Rb2KTiOF5 [I4mm] by HSE06 → calculated direct band gap 6.19 eV, calculated E_gap with SO coupling 6.18 eV
Rb2GeAs2 [No. 72] by HSE06 → calculated direct band gap 1.91 eV, calculated E_gap with SO coupling 1.62 eV